Computed values

When the initial uptake of MoO2Cl2 after the inhibitor (dimethylamino)trimethylsilane (100 Pa; a layer with a one-molecule gap in each cell wherever it stays) on bare Mo(110) versus α-cristobalite SiO2(101) with 4.9 single silanols per nm² (precursor at 10 Pa) is calculated with transition-state theory on optB88-vdW//r2SCAN+rVV10 (no better than guessing on published processes) (remark: r2SCAN+rVV10 missed its lab check on sticking probabilities; first steps on ideal surfaces, not a film's selectivity; this approach missed its lab check on selectivity; uptake on Mo(110) may be too high; uptake on hydroxylated cristobalite may be too high), the log10 of the uptake rate on Mo(110) over that on hydroxylated cristobalite (250 °C) is 5.0, the log10 of the uptake rate on Mo(110) over that on hydroxylated cristobalite (400 °C) is 5.0 and the log10 of the uptake rate on Mo(110) over that on hydroxylated cristobalite (550 °C) is 5.0.